Simulation summary

Q: What does PBEsol give for InAlB2N4 in P3m1?
A: The frequency of the lowest Γ-point optical mode (negative values denote imaginary frequencies) is 99.31 1/cm.

Task: estimate the Stillinger-Weber (force field) result for Cd2Zn2S3Se in No. 156 (remark: without LO-TO splitting).
Answer: highest-frequency Γ mode without LO–TO splitting 445 1/cm

Task: estimate the PBEsol result for ZrNb3Si4 in Pm.
Answer: density 6.403 g cm⁻³, mean NN distance 2.518 Å, length of lattice vector a 5.083 Å, lattice parameter b 3.737 Å, c lattice constant 6.585 Å and β angle of the conventional unit cell 90.71 degrees

Q: What does PBE give for nickel tantalate (NiTa2O6) in No. 136?
A: The total magnetic moment per atom is 0.22 μB per atom.

Q: What does SevenNet-0 (machine-learned potential) give for HfTi3NbN5 in R3m (+0.5% biaxial strain in the (0001) plane)?
A: The total energy per atom referenced to zero strain is 0.423 meV/atom and the average of the two in-plane principal stresses (tension taken as positive) is 1.325 GPa.

Task: estimate the LDA (VWN) result for a 2D sheet of nickelous oxide (NiO).
Answer: total magnetic moment per atom 0.49 μB per atom

Q: What does PBE give for AgCdVO4 in Pnma (-2.4% uniaxial strain along [001])?
A: The longest O–X distance (X = first-shell neighbor) is 1.790 Å and the average strain perpendicular to the loading direction is 0.876 %.

Q: What does PET-MAD-S 1.6 (machine-learned potential) give for the scandium gallium aluminum nitride ScGa2Al3N6 in No. 8?
A: The ΔEf is -1.34 eV per atom.

Task: estimate the MACE-MPA-0 (machine-learned potential) result for the nickel platinum silicide NiPt3Si4 in No. 107.
Answer: G_VRH 67.83 GPa, VRH Young's modulus 182.3 GPa, elastic constant C11 278.0 GPa, elastic constant C12 126.6 GPa, elastic constant C13 138.2 GPa and elastic constant C33 432.9 GPa

Q: What does PBE give for the gold copper antimonide Au3Cu3Sb2 in No. 25?
A: The density of electronic states g(E) within roughly 0.2 eV on either side of the Fermi level is 0.337 states/eV per atom.

Task: estimate the MACE-MPA-0 (machine-learned potential) result for the Fe-Co-Ni compound Fe8Co5Ni3 in No. 10 (-0.8% biaxial strain in the (001) plane) (remark: doubtful: it relaxed to a cell whose proportions differ from the given one's by over 8%).
Answer: total energy per atom referenced to zero strain 1.021 meV/atom and average of the two in-plane principal stresses (tension taken as positive) -1.719 GPa

Q: What does PET-MAD-S 1.6 (machine-learned potential) give for the Hf-Cu-Al compound Hf2CuAl3 in No. 8 (-1% biaxial strain in the (001) plane)?
A: The average volume per atom is 16.5 A^3/atom.

Task: estimate the PBEsol result for the Mo-Ag compound MoAg in No. 65 (+3% uniaxial strain along [100]).
Answer: average volume per atom 15.8 A^3/atom

Task: estimate the PET-OMat-S (machine-learned potential) result for a 2D sheet of germanium(II) sulfide (GeS) (+1% biaxial strain in its plane).
Answer: frequency of the lowest Γ-point optical mode (negative values denote imaginary frequencies) 89.23 1/cm

Q: What does PBE give for the scandium gallium oxide ScGaO3 in No. 161 (+2% biaxial strain in the (0001) plane, other dimensions held)?
A: The average of the two in-plane principal stresses (tension taken as positive) is 8.268 GPa.

Task: estimate the PBE+D3(BJ) result for ordered In0.75Ga0.25Se in No. 156 (+2% biaxial strain in the (0001) plane).
Answer: lattice strain perpendicular to the (0001) planes -1.338 %

Task: estimate the PBE result for HfZrTa2S8 in P422 (on the lattice of HfZrTi2S8) (remark: doubtful: the average over energy may be far from the value at the Fermi level itself, and can even change the other way).
Answer: density of electronic states g(E) within roughly 0.4 eV on either side of the Fermi level 0.557 states/eV per atom

Task: estimate the PET-OMAD-S (machine-learned potential) result for NbWSi4 in C2/m.
Answer: ΔEf -0.51 eV per atom

Q: What does SCAN give for CrFe2B3 in Amm2?
A: The density of electronic states g(E) within roughly 0.4 eV on either side of the Fermi level is 0.418 states/eV per atom, the spin polarisation of the electronic states near the Fermi level is -19.63 % and the maximum local spin moment is 1.933 Bohr magnetons.

Q: What does LDA give for the Ni-Al compound Ni5Al3 in No. 65 (-1% biaxial strain in the (001) plane)?
A: The total energy per atom referenced to zero strain is 2.314 meV/atom and the average of the two in-plane principal stresses (tension taken as positive) is -3.320 GPa.

Task: estimate the PBE0@PBE result for fluorite-type mercury difluoride.
Answer: theoretical energy band gap 3.75 eV

Q: What does HSE06@PBE give for ordered Sn0.25Ge0.75Cl2 in No. 187?
A: The theoretical Eg^dir is 3.009 eV.

Q: What does PET-MAD-S 1.6 (machine-learned potential) give for Sc2InAl2N5 in R-3m (remark: without LO-TO splitting)?
A: The highest-frequency Γ mode without LO–TO splitting is 728 1/cm.

Q: What does MACE-MPA-0 (machine-learned potential) give for the hafnium zirconium tantalum oxide HfZrTaO6 in No. 156?
A: The frequency of the lowest Γ-point optical mode (negative values denote imaginary frequencies) is 71.80 1/cm.